Computed values

Compound & Space group & System & Method & Electron affinity χ [eV] \\
\hline
KSbS2 & C2/c & (001) face, 8.8-Å-thick slab & r²SCAN & 3.2 \\